{"compound": "Hg₂Sb₂O₇", "space_group": "Fd3̄m, No. 227", "system": "(331) surface", "method": "r2SCAN meta-GGA", "remark": "may be polar", "surface formation energy [J/m^2]": 1.47}
{"compound": "Se₂S", "space_group": "C2, No. 5", "system": "(100) surface", "method": "r2SCAN meta-GGA", "surface formation energy [J/m^2]": 0.06}
{"compound": "TiPd4Zn3", "space_group": "I4/mmm", "system": "(001) surface", "method": "r2SCAN meta-GGA", "surface formation energy [J/m^2]": 1.64}
{"compound": "chalcopyrite BeGeAs₂", "system": "(112) surface", "method": "r2SCAN meta-GGA", "remark": "may be polar", "surface formation energy [J/m^2]": 1.06}
{"compound": "ScTiNiSi₂", "space_group": "Pmmn, No. 59", "system": "(012) surface, nonmagnetic calculation", "method": "r2SCAN meta-GGA", "surface formation energy [J/m^2]": 1.86}
{"compound": "Fe₇Al", "space_group": "I4/mmm, No. 139", "system": "(001) surface", "method": "r2SCAN meta-GGA", "surface formation energy [J/m^2]": 2.18}
{"compound": "Na₇Bi₂Nb₅O₂₁", "space_group": "R3, No. 146", "system": "(011̄2) surface", "method": "r2SCAN meta-GGA", "remark": "may be polar", "surface formation energy [J/m^2]": 1.05}
{"compound": "Lu₂NiSn₆", "space_group": "Cmmm, No. 65", "system": "(131) surface, nonmagnetic calculation", "method": "r2SCAN meta-GGA", "surface formation energy [J/m^2]": 0.88}
{"compound": "Li8MgNi", "space_group": "P4/nmm", "system": "(001) surface", "method": "r2SCAN meta-GGA", "surface formation energy [J/m^2]": 0.39}
{"compound": "Ag2HgSiO4", "space_group": "Fmm2", "system": "(311) surface", "method": "r2SCAN meta-GGA", "remark": "perhaps lowered by a distortion", "surface formation energy [J/m^2]": 0.68}
{"compound": "CaS", "space_group": "P6₃/mmc, No. 194", "system": "(101̄8) surface", "method": "r2SCAN meta-GGA", "remark": "may be polar", "surface formation energy [J/m^2]": 1.02}
{"compound": "Zr₂Fe₃Ni", "space_group": "P6₃/mmc, No. 194", "system": "(213̄0) surface", "method": "r2SCAN meta-GGA", "surface formation energy [J/m^2]": 2.31}
{"compound": "MgIr₃Ge₂", "space_group": "Pnma, No. 62", "system": "(101) surface", "method": "r2SCAN meta-GGA", "surface formation energy [J/m^2]": 1.57}
{"compound": "Pd₅Tl₃", "space_group": "P3̄m1, No. 164", "system": "(213̄0) surface", "method": "r2SCAN meta-GGA", "remark": "perhaps lowered by a distortion", "surface formation energy [J/m^2]": 0.82}
{"compound": "Ba₄Zn₄Ge₁₉", "space_group": "R3c, No. 161", "system": "(112̄0) surface", "method": "r2SCAN meta-GGA", "surface formation energy [J/m^2]": 0.81}
{"compound": "BaCa₂Ru₂O₇", "space_group": "Cmc2₁, No. 36", "system": "(100) surface", "method": "r2SCAN meta-GGA", "surface formation energy [J/m^2]": 0.94}
{"compound": "Cs₅In(CN₂)₃", "space_group": "P1, No. 1", "system": "(111̄) surface", "method": "r2SCAN meta-GGA", "remark": "may be polar", "surface formation energy [J/m^2]": 0.24}
{"compound": "NbWB", "space_group": "Cmcm, No. 63", "system": "(170) surface", "method": "r2SCAN meta-GGA", "surface formation energy [J/m^2]": 3.62}
{"compound": "Cd2GeTe4", "space_group": "I-4", "system": "(001) surface", "method": "r2SCAN meta-GGA", "surface formation energy [J/m^2]": 0.35}
{"compound": "RaSrTa₂O₇", "space_group": "Immm, No. 71", "system": "(100) surface", "method": "r2SCAN meta-GGA", "surface formation energy [J/m^2]": 0.94}
{"compound": "Li₄MgCd₂ZnTe₄Br₄", "space_group": "Pmc2₁, No. 26", "system": "(010) surface", "method": "r2SCAN meta-GGA", "surface formation energy [J/m^2]": 0.17}
{"compound": "Sr₂CaO₃", "space_group": "P3̄m1, No. 164", "system": "(011̄2) surface", "method": "r2SCAN+rVV10", "surface formation energy [J/m^2]": 0.78}
{"compound": "BaBeSiO2F4", "space_group": "P21", "system": "(001) surface", "method": "r2SCAN meta-GGA", "surface formation energy [J/m^2]": 0.04}
{"compound": "Mg4Sc5In3S16", "space_group": "P2", "system": "(001) surface", "method": "r2SCAN+rVV10", "remark": "may be polar", "surface formation energy [J/m^2]": 0.88}